| compound | space group | theory | remark | highest-frequency Γ mode without LO–TO splitting [cm^-1] |
|---|---|---|---|---|
| Li$_2$BaHfO$_4$ | I-42m | DFT (r2SCAN) | without LO-TO splitting | 693 |